Calculated properties

Crystal, Case, Theory, Remark, q_Bader(Cl) with the core hole (hole charge included) [e], Adsorbate Bader electron gain in the core-hole state (overstates charge transfer)
"hydroxylated hexagonal La2O3(0001), with 10.0 OH per nm²", "Cl atom (in AlCl; bonded to Al) of the adsorbed product of the step O-H* + O-AlMeCl* → (O)2AlCl* + CH4 (earlier: AlMe2Cl monomer binds at O-H and loses Me as CH4), coverage 0.83 per nm²", r2SCAN on r2SCAN+rVV10 geometries, "one of several forms of this termination; the surface is metastable, as it has a lower form; the product may have lower forms; a little less sure, as it converged slowly", 0.01, 0.15